Computed values

[r2SCAN-D4//ωB97X-D3(BJ)] dissociative electron capture by gaseous POI to give PO + I⁻ (remark: not checked against measurements): thermochemical onset at 0 K = -0.53 eV
[PBE0-D3(BJ)//ωB97X-D3(BJ)] gas-phase dissociative ionization e⁻ + ZnEt(NHMe) → ZnEt⁺ + NHMe + 2 e⁻ (remark: not checked against measurements): thermochemical onset at 0 K = 10.00 eV
[ωB97M-V//ωB97X-D3(BJ)] gas-phase electron-impact dissociative ionization C2F3 + e⁻ → CF⁺ + CF2 + 2e⁻, parent molecule: trifluorovinyl radical (remark: not checked against measurements): thermochemical onset at 0 K = 11.77 eV
[ωB97M-V//ωB97X-D3(BJ)] gas-phase dissociative electron attachment e⁻ + B(CH2SiMe3)Cl2 → BCl2⁻ + CH2SiMe3 (remark: not checked against measurements): thermochemical onset at 0 K = 3.31 eV
[ωB97M-V//ωB97X-D3(BJ)] gas-phase dissociative ionization e⁻ + MoO2Cl2(OMe2) → MoO2Cl2⁺ + Me2O + 2 e⁻ (remark: not checked against measurements): thermochemical onset at 0 K = 12.15 eV
[PBE0-D3(BJ)//ωB97X-D3(BJ)] gas-phase dissociative ionization e⁻ + FeCpCl → FeCp⁺ + Cl + 2 e⁻ (remark: not checked against measurements): thermochemical onset at 0 K = 11.35 eV
[CCSD(T)//ωB97X-D3(BJ)] the gas-phase dissociative ionization e⁻ + SbBr3 → SbBr2⁺ + Br + 2 e⁻ (remark: not checked against measurements): thermochemical onset at 0 K = 10.78 eV
[ωB97M-V//ωB97X-D3(BJ)] the gas-phase dissociative ionization e⁻ + WH2Cl → WHCl + H⁺ + 2 e⁻ (remark: not checked against measurements): thermochemical onset at 0 K = 16.44 eV
[PBE0-D3(BJ)//ωB97X-D3(BJ)] SiF2(NH2)⁻ + F dissociation channel of electron attachment to an isolated SiF3(NH2) molecule (remark: not checked against measurements): thermochemical onset at 0 K = 5.18 eV
[CCSD(T)//ωB97X-D3(BJ)] gas-phase dissociative ionization e⁻ + Me-amd → CH3NC(CH3)NCH2 + H⁺ + 2 e⁻, parent molecule: the neutral radical of the N,N'-dimethylacetamidinato ligand (remark: not checked against measurements): thermochemical onset at 0 K = 15.27 eV
[r2SCAN-D4//ωB97X-D3(BJ)] gas-phase dissociative ionization e⁻ + Nb(OEt) → Nb⁺ + OEt + 2 e⁻ (remark: not checked against measurements; an atom's spin-orbit lowering may be too small; a structure keeps a stray imaginary mode): thermochemical onset at 0 K = 11.13 eV
[B2GP-PLYP-D3(BJ)//ωB97X-D3(BJ)] reaction B(CF3)Cl2(g) + e⁻ → BCl2(g) + CF3⁻(g) (remark: not checked against measurements): thermochemical onset at 0 K = 2.54 eV